RPBE on r2SCAN geometries predicts that Co diffusion via vacancies in TiSi [Pnma] (replacing titanium, paired with a titanium vacancy, with b < c < a) has a magnetic moment of Co (at the transition state) of 0 μB.

PBEsol predicts that the solute element Co at the (111)-oriented free surface of Rh [Fm-3m] (vicinal (332) face without reconstruction, 12.3 Å terraces separated by close-packed B ledges (triangular microfacets), one Co solute per 8.0 Å of ledge, replacing an outermost-layer Rh atom at the centre of the terrace) has a magnetic moment of Co of 1.7 μB.

r2SCAN predicts that the Co_Cu-C_i pair in Cu [Fm-3m] (108-site supercell, pair separation 1.77 Å, 4 common host neighbors, C coordinated by 5 Cu) (remark: the functionals find different magnetic states; a lower filling of the d orbitals may be missing) has a magnetic moment of Co of 1.16 μB and a magnetic moment of C of 0.02 μB.